Computed values

crystal; symmetry; case; functional; density of states within about 0.4 eV of the Fermi level [states/eV per atom]
trigonal RuNiSi; P3m1, #156; Zn_{Ni} (next to 3 Ni, 6 Ru and 5 Si), substitution level 1/12; HISS; 0.334
orthorhombic W3B; Cmcm, #63; V_{B}[0], calculated in a cell of 24 atoms; BLYP; 0.597
monoclinic NbSe4; C2/c, #15; -; MVS; 0.235
SrCa4Au2; P21/m; -; HSE12s+SOC; 0.656
tetragonal VCuZn6; P4/mmm, #123; -; hybrid DFT (HSE06); 0.296
A15 Ti3Ir; -; Mg_{Ir}, x_Mg = 25%; vdW-DF-C09; 1.405
trigonal YPdSn; P31m, #157; Sn_{Pd}[0] (next to 3 Sn and 6 Y), calculated in a cell of 27 atoms; optB88-vdW; 0.433
orthorhombic Si8C7Ge; Pmm2, #25; V_{Si}[0] (site 3 of 6), calculated in a cell of 64 atoms; DFT (PBEsol); 0.137